Calculated properties

COOH adsorbed on Ru(0001) precovered with 1.3 chd per nm², 1.59 nm² cell, chd: 1,3-cyclohexadiene
functional: RPBE//rev-vdW-DF2
remark: the same calculation in rev-vdW-DF2 missed its lab check on clean surfaces; the search may have missed a lower arrangement of the layer
reaction energy to form it from the gases H2O, CH4 and H2: 2.01 eV